tetragonal Pt$_5$Rh$_3$ intermetallic (I4/mmm) by PET-OMAD-S (machine-learned potential) -> heat of formation -0.02 eV/atom
In3GaAl2N6 (P1), P substituting for N (site 2 of 6), 1 in 12 by GGA-PBEsol (remark: doubtful: it relaxed to a cell whose proportions differ from the given one's by over 8%) -> energy of substitution 2.46 eV
rhombohedral Li$_9$PN$_2$ (R$\bar{3}$m) by PET-OMAD-S+D3(BJ) (machine-learned potential) -> compression modulus 46 GPa
cubic Na3SbSe4 (I-43m) by PBE0@PBE (remark: doubtful) -> theoretical largest spacing between adjacent energy levels near the Fermi level 2.525 eV
trigonal gallium aluminum nitride GaAl$_2$N$_3$ (P3m1), mercury atom occupying an aluminum lattice site (site 3 of 4), on 1 of 16 sublattice sites by GGA-PBEsol -> lattice constant a 3.148 angstrom, c lattice constant 15.38 angstrom, mean dopant–neighbour distance over the 4 closest atoms 2.186 angstrom, change in cell volume per atom 2.116 %
TaNbN2 (Pmm2) by PET-OMat-S (machine-learned potential) (remark: without LO-TO splitting) -> highest phonon wavenumber at q = 0 (without LO–TO splitting) 571 cm⁻¹
trigonal indium aluminum gallium nitride In$_3$AlGa$_2$N$_6$ (P31m) by LDA -> highest Γ-point phonon frequency of the simulation cell 712.5 cm⁻¹, excess enthalpy over a mechanical mixture of P3m1 InAlN$_2$ and P3m1 InGaN$_2$ -0.554 meV per atom
orthorhombic tantalum tungsten silicide TaWSi$_4$ (Cmmm) by GGA-PBE -> volume 14.2 A^3/atom